crystal; symmetry; system; functional; remark; result
MgO; Fm-3m; vacant O site neighboring Ga on the Mg site, charge +1, atom: Ga with 5 O at 2.13 to 2.22 Å, part of the defect; HSE06 ΔSCF on r2SCAN geometries; such values missed their lab check, which had only other elements; Ga 2p core-level binding energy shift relative to substitutional Ga on the Mg site in charge state +1 -0.63 eV
a-In-Zn-O (cation ratio In:Zn = 2:1); -; In atom (bonded to 6 O at 2.13 to 2.27 Å), non-defective cell, melt-quench realization 7; HSE06 on r2SCAN geometries; "such values missed their lab check, which had only other elements; a learned potential made the glass"; ¹¹⁵In nuclear quadrupole coupling constant (C_Q) 163 MHz
m-ZrO2; -; Ta on the Zr site neighboring Mg on the Zr site, charge 0, spin 1/2, about C1 symmetry, nucleus: Zr with 7 O at 2.03 to 2.27 Å, 2.2 Å from the atom with the most spin; HSE06; this charge is never the stable one; "e²qQ/h (⁹¹Zr) 17.3 MHz; asymmetry of the EFG tensor 0.67; Voronoi spin population of the atom -0.012 electrons; s contribution to the site's PAW-sphere spin magnetisation -0.003 electrons; atomic p spin population ρ_p (PAW sphere) -0.001 electrons; atomic d spin population ρ_d (PAW sphere) -0.009 electrons"
a-In-Zn-O (cation ratio In:Zn = 1:1); -; "O atom (bonded to 3 In and 1 Zn; 2.93 Å from the defect) at an O vacancy holding one H (charge +1; as H on metal; the missing O was bonded to 2 In and 2 Zn; nearest metals Zn at 1.9 Å, In at 2.1 Å, Zn at 2.6 Å, In at 3.0 Å and In at 3.6 Å)"; LAK on r2SCAN geometries; "such values missed their lab check; a learned potential made the glass; the sign means little, as η is near 1"; C_Q (e²qQ/h) of ¹⁷O -2.09 MHz